Q: What does GGA-PBEsol give for a periodically ordered alloy containing 1 Ge_Si per 2 Si lattice sites in silicon [Fd-3m, no. 227] (electrically neutral F-43m cell of SiGe, shear loading along [11-2] on (111), fully relaxed apart from the imposed shear)?
A: The Cauchy shear stress τ under 1.4% shear deformation is 0.68 GPa, the Cauchy shear stress τ under 3.5% shear deformation is 1.63 GPa, the Cauchy shear stress τ under 7% shear deformation is 3.03 GPa, the Cauchy shear stress τ under 10.5% shear deformation is 4.09 GPa, the Cauchy shear stress τ under 14% shear deformation is 4.91 GPa and the Cauchy shear stress τ under 17.5% shear deformation is 5.48 GPa.

Task: estimate the DD-r2SCAN + one-dimensional multiphonon theory with HSE06 coupling result for interstitial Hf in monoclinic HfO2 [P21/c] (net spin 1 μB at charge +1 and 0 μB at charge 0, in a metastable form at charge 0) (remark: near or past the s-wave limit, so it only shows fast capture; such values missed their lab check badly, and real capture can be far faster).
Answer: σn (direct multiphonon, 300 K, q = +1) 6.5e-14 cm²